Calculated properties

We ran r²SCAN shifted to the HSE06 gap on Y$_{2}$Te$_{4}$SO$_{14}$ [P$\bar{1}$] and found that its refractive index at 589 nm (at 18° from b) is 1.94, its refractive index at 589 nm (at 41° from c) is 2.01 and its refractive index at 589 nm (at 19° from a) is 2.06.
We ran r²SCAN+rVV10 on Zr$_{5}$P$_{2}$Te$_{4}$ [R$\bar{3}$m] and found that its shear modulus is 36.6 GPa, its Young's modulus is 91.7 GPa, its Poisson ratio is 0.25, its density is 6.60 g/cm³, its hydrostatic bulk modulus is 59.7 GPa and its universal anisotropy index is 0.58.